Calculated properties

| formula | symmetry | system | method | elastic Debye temperature [K] |
|---|---|---|---|---|
| CdRb$_{4}$As$_{2}$ | R$\bar{3}$m | - | PBEsol | 133.5 |
| SnCsH | P2$_{1}$/m | - | PBEsol | 121.0 |
| CrMoN2 | Cm | - | MACE-MPA-0 (machine-learned potential) | 632.6 |
| MoRh2 | I4/mmm | - | PBEsol | 471.2 |
| NiHf$_{2}$Si$_{2}$ | C2/m | - | PBEsol | 396.1 |
| PbMnF$_{6}$ | P$\bar{1}$ | same cell size and shape as MnSnF$_{6}$ | PBEsol | 191.8 |
| Mn3Ni2IrSi6 | C2/m | - | PBEsol | 456.8 |
| Mo$_{4}$Ta$_{3}$ | I4mm | - | EAM (force field) | 347.2 |